- low-density amorphous InGaZnO₄ (5.24 g/cm³), O atom (bonded to 2 In and 1 Zn; 3.55 Å from the defect) at interstitial H (charge -1; as a hydroxyl; nearest metals Ga at 2.5 Å, Zn at 2.5 Å, In at 2.7 Å, Zn at 3.0 Å and In at 3.1 Å): HSE06 on r2SCAN geometries (remark: such values missed their lab check; a learned potential made the glass; it may ionize in a larger cell; metals trap two of the electrons, and in HSE06 such forms are almost never as stable as charge +1; includes a lasting rearrangement of the glass) quadrupole coupling C_Q of ¹⁷O 6.10 MHz